compound, space group, method, remark, total magnetic moment per atom [μB per atom]
BaBe4CaP4, "Cmmm, orthorhombic", r²SCAN, -, 0.0
MnMo5S8Tb, "P1, triclinic", r²SCAN, 4f moments left out, 0.0
CGaV2 MAX phase, -, r²SCAN, -, 0.0
WGa9, Pbam, r²SCAN, -, 0.0
Na2OSb2Zr2, "I4/mmm, tetragonal", r²SCAN, -, 0.0
CuSi2, "P-3m1, trigonal", r²SCAN, -, 0.0
HfSe4Ti2, "Pnnm, orthorhombic", r2SCAN+rVV10, -, 0.0
F7LaZr, "P21, monoclinic", PBE0, -, 0.0
ZrMnAu2, Fm-3m, r²SCAN, -, 0.0
La3SbSe4Sr, "Cmc21, orthorhombic", r²SCAN, -, 0.0
STi2, "Pnnm, orthorhombic", r²SCAN, -, 0.0
O5RhSc2, "C2/c, monoclinic", r²SCAN, the magnetic order is undecided, 0.1
LiTa5Tm, "P4/nmm, tetragonal", r²SCAN, 4f moments left out; the magnetic order is undecided, 0.0
In2NbO5, Cmm2, r²SCAN, -, 0.0
Pt2ScTi, "P4/mmm, tetragonal", r²SCAN, -, 0.0
Ge5OSe4, "C2, monoclinic", r2SCAN+rVV10, -, 0.0
Cu2SiY, "P3m1, trigonal", r²SCAN, -, 0.0
RuSTe, "R-3, rhombohedral", r2SCAN+rVV10, -, 0.0
FeNi4Ga6, Immm, r²SCAN, -, 0.0
Cd3O6Rh, "R-3, rhombohedral", r²SCAN, -, 0.3
zinc sulfide, "P42/mnm, tetragonal", r2SCAN+rVV10, -, 0.0
In3O6W, "R-3, rhombohedral", r2SCAN+U, -, 0.0
FeLa2S4, "Pnma, orthorhombic", r2SCAN+rVV10, -, 0.0
Mn3B, Cmcm, r²SCAN, -, 0.0
BeCrFeO4, "Pnma, orthorhombic", r2SCAN+U, -, 0.0
AgBi4GaSn2, "P21/m, monoclinic", r2SCAN+rVV10, -, 0.0
Co2FePd3, "P-3m1, trigonal", r²SCAN, -, 1.3
I2O5W2, "Fmm2, orthorhombic", r2SCANh, -, 0.0
SrZnAl2S5, P21, r²SCAN, -, 0.0
Au3C3La, "P-3m1, trigonal", r²SCAN, -, 0.0
MnCo2CuInSi, P4mm, r²SCAN, the magnetic order is undecided, 0.8
BeGaP3Si, "P222, orthorhombic", r2SCAN+rVV10, -, 0.0